Computed values

1. KSbF6 (Ia-3): DFT (r2SCAN) single-crystal elastic constant C11 27.8 GPa, single-crystal elastic constant C12 15.9 GPa, single-crystal elastic constant C44 11.3 GPa
2. ordered Mg0.5Hg0.5Te (Pmn21): r2SCAN+rVV10 single-crystal elastic constant C11 63.5 GPa, single-crystal elastic constant C12 24.1 GPa, single-crystal elastic constant C13 36.2 GPa, single-crystal elastic constant C22 60.4 GPa, single-crystal elastic constant C23 34.8 GPa, single-crystal elastic constant C33 50.6 GPa
3. GaSSc4Se2 (P2/m): DFT (r2SCAN) single-crystal elastic constant C11 150 GPa, single-crystal elastic constant C12 50.6 GPa, single-crystal elastic constant C13 49.2 GPa, single-crystal elastic constant C22 131 GPa, single-crystal elastic constant C23 64.6 GPa, single-crystal elastic constant C33 141 GPa
4. NbRu6Y5 (Immm): DFT (r2SCAN) single-crystal elastic constant C11 210 GPa, single-crystal elastic constant C12 75.9 GPa, single-crystal elastic constant C13 116 GPa, single-crystal elastic constant C22 242 GPa, single-crystal elastic constant C23 79.8 GPa, single-crystal elastic constant C33 208 GPa
5. Co2(OH)3Br (cobalt hydroxybromide) (C2/m): r2SCAN+U single-crystal elastic constant C46 3.8 GPa
6. As2LaO2YZn2 (P4mm): DFT (r2SCAN) single-crystal elastic constant C11 182 GPa, single-crystal elastic constant C12 36.0 GPa, single-crystal elastic constant C13 43.6 GPa, single-crystal elastic constant C33 109 GPa, single-crystal elastic constant C44 16.9 GPa, single-crystal elastic constant C66 44.7 GPa
7. BaLaAu4 (P6/mmm): DFT (r2SCAN) single-crystal elastic constant C11 107 GPa, single-crystal elastic constant C12 89.9 GPa, single-crystal elastic constant C13 36.9 GPa, single-crystal elastic constant C33 64.5 GPa, single-crystal elastic constant C44 14.2 GPa
8. B-type lutetia: DFT (r2SCAN) single-crystal elastic constant C44 44.7 GPa, single-crystal elastic constant C55 86.9 GPa, single-crystal elastic constant C66 108 GPa, single-crystal elastic constant C15 13.7 GPa, single-crystal elastic constant C25 18.3 GPa, single-crystal elastic constant C35 -7.9 GPa
9. Ca2MnHfO6 (P21/c): r2SCAN+U single-crystal elastic constant C11 304 GPa, single-crystal elastic constant C12 143 GPa, single-crystal elastic constant C13 101 GPa, single-crystal elastic constant C22 316 GPa, single-crystal elastic constant C23 98.8 GPa, single-crystal elastic constant C33 353 GPa
10. InP3O9 (indium metaphosphate) (Cc): DFT (r2SCAN) single-crystal elastic constant C44 37.0 GPa, single-crystal elastic constant C55 31.9 GPa, single-crystal elastic constant C66 47.5 GPa, single-crystal elastic constant C15 -14.5 GPa, single-crystal elastic constant C25 -4.9 GPa, single-crystal elastic constant C35 -5.3 GPa
11. Y2MnCo (R3m): r2SCAN+rVV10 single-crystal elastic constant C11 94.6 GPa, single-crystal elastic constant C12 56.8 GPa, single-crystal elastic constant C13 28.2 GPa, single-crystal elastic constant C33 81.9 GPa, single-crystal elastic constant C44 20.3 GPa, single-crystal elastic constant C14 6.5 GPa
12. Y2RhSi3 (Fmmm): DFT (r2SCAN) single-crystal elastic constant C11 159 GPa, single-crystal elastic constant C12 43.7 GPa, single-crystal elastic constant C13 50.7 GPa, single-crystal elastic constant C22 273 GPa, single-crystal elastic constant C23 89.9 GPa, single-crystal elastic constant C33 263 GPa
13. GaSe2 (P1): r2SCAN+rVV10 single-crystal elastic constant C11 90.6 GPa, single-crystal elastic constant C12 8.2 GPa, single-crystal elastic constant C13 18.1 GPa, single-crystal elastic constant C22 53.3 GPa, single-crystal elastic constant C23 16.6 GPa, single-crystal elastic constant C33 55.2 GPa
14. BaCa2N4W (Pmn21): DFT (r2SCAN) single-crystal elastic constant C44 27.8 GPa, single-crystal elastic constant C55 41.4 GPa, single-crystal elastic constant C66 37.0 GPa
15. Cu2SSe2Zr (C2/m): DFT (r2SCAN) single-crystal elastic constant C44 15.6 GPa, single-crystal elastic constant C55 21.4 GPa, single-crystal elastic constant C66 22.3 GPa, single-crystal elastic constant C15 16.9 GPa, single-crystal elastic constant C25 8.5 GPa, single-crystal elastic constant C35 7.8 GPa
16. LaSn2 (Cmmm): DFT (r2SCAN) single-crystal elastic constant C44 31.4 GPa, single-crystal elastic constant C55 47.6 GPa, single-crystal elastic constant C66 32.1 GPa
17. PtRu4Sc5 (P4/mmm): DFT (r2SCAN) single-crystal elastic constant C11 257 GPa, single-crystal elastic constant C12 101 GPa, single-crystal elastic constant C13 98.4 GPa, single-crystal elastic constant C33 264 GPa, single-crystal elastic constant C44 48.3 GPa, single-crystal elastic constant C66 52.9 GPa
18. AlLaNiZn (R3m): DFT (r2SCAN) single-crystal elastic constant C11 140 GPa, single-crystal elastic constant C12 51.4 GPa, single-crystal elastic constant C13 57.3 GPa, single-crystal elastic constant C33 89.7 GPa, single-crystal elastic constant C44 18.8 GPa, single-crystal elastic constant C14 -5.3 GPa
19. Ag2BaIn4Pd (R-3m): DFT (r2SCAN) single-crystal elastic constant C11 104 GPa, single-crystal elastic constant C12 50.5 GPa, single-crystal elastic constant C13 33.1 GPa, single-crystal elastic constant C33 71.1 GPa, single-crystal elastic constant C44 22.3 GPa, single-crystal elastic constant C14 -15.0 GPa
20. VCrMnAl (F-43m): DFT (r2SCAN) single-crystal elastic constant C11 258 GPa, single-crystal elastic constant C12 68.9 GPa, single-crystal elastic constant C44 132 GPa
21. LaY2GaC (P4/mmm): DFT (r2SCAN) single-crystal elastic constant C11 165 GPa, single-crystal elastic constant C12 40.1 GPa, single-crystal elastic constant C13 24.5 GPa, single-crystal elastic constant C33 140 GPa, single-crystal elastic constant C44 44.9 GPa, single-crystal elastic constant C66 61.2 GPa
22. Ba5Dy8O21Zn4 (I4/m): DFT (r2SCAN) single-crystal elastic constant C16 6.4 GPa
23. Ba2PdCuSn4 (Amm2): DFT (r2SCAN) single-crystal elastic constant C11 102 GPa, single-crystal elastic constant C12 29.9 GPa, single-crystal elastic constant C13 45.2 GPa, single-crystal elastic constant C22 72.0 GPa, single-crystal elastic constant C23 39.8 GPa, single-crystal elastic constant C33 90.0 GPa
24. Ca2Cu2GaMg3 (Cm): DFT (r2SCAN) single-crystal elastic constant C44 32.5 GPa, single-crystal elastic constant C55 27.0 GPa, single-crystal elastic constant C66 33.6 GPa, single-crystal elastic constant C15 -2.0 GPa, single-crystal elastic constant C25 4.3 GPa, single-crystal elastic constant C35 -7.5 GPa
25. Zr2RhIrAs2 (Pm): DFT (r2SCAN) single-crystal elastic constant C44 60.6 GPa, single-crystal elastic constant C55 60.7 GPa, single-crystal elastic constant C66 68.1 GPa, single-crystal elastic constant C15 -10.3 GPa, single-crystal elastic constant C25 10.3 GPa, single-crystal elastic constant C35 0.0 GPa
26. Co2O9Sr3Ta (C2): r2SCAN+U single-crystal elastic constant C11 268 GPa, single-crystal elastic constant C12 81.8 GPa, single-crystal elastic constant C13 80.8 GPa, single-crystal elastic constant C22 264 GPa, single-crystal elastic constant C23 83.3 GPa, single-crystal elastic constant C33 279 GPa
27. Cr2V5W5 (C2/m): DFT (r2SCAN) single-crystal elastic constant C11 424 GPa, single-crystal elastic constant C12 173 GPa, single-crystal elastic constant C13 168 GPa, single-crystal elastic constant C22 372 GPa, single-crystal elastic constant C23 224 GPa, single-crystal elastic constant C33 375 GPa
28. SrIrPdSn2 (P4/nmm): DFT (r2SCAN) single-crystal elastic constant C11 146 GPa, single-crystal elastic constant C12 60.3 GPa, single-crystal elastic constant C13 75.4 GPa, single-crystal elastic constant C33 138 GPa, single-crystal elastic constant C44 38.3 GPa, single-crystal elastic constant C66 47.0 GPa
29. CeN4Rb2U (P2/m): DFT (r2SCAN) single-crystal elastic constant C44 23.1 GPa, single-crystal elastic constant C55 20.1 GPa, single-crystal elastic constant C66 45.6 GPa, single-crystal elastic constant C15 3.2 GPa, single-crystal elastic constant C25 -4.3 GPa, single-crystal elastic constant C35 -1.6 GPa
30. SrSc2Pt3 (P4/mmm): DFT (r2SCAN) single-crystal elastic constant C11 138 GPa, single-crystal elastic constant C12 89.5 GPa, single-crystal elastic constant C13 76.5 GPa, single-crystal elastic constant C33 175 GPa, single-crystal elastic constant C44 37.2 GPa, single-crystal elastic constant C66 46.9 GPa
31. C13H11NO5 (P-1): r2SCAN+rVV10 single-crystal elastic constant C44 2.8 GPa, single-crystal elastic constant C55 3.9 GPa, single-crystal elastic constant C66 2.8 GPa, single-crystal elastic constant C14 1.7 GPa, single-crystal elastic constant C15 1.7 GPa, single-crystal elastic constant C16 0.8 GPa
32. B6C3Nb7 (Cmmm): DFT (r2SCAN) single-crystal elastic constant C44 203 GPa, single-crystal elastic constant C55 272 GPa, single-crystal elastic constant C66 191 GPa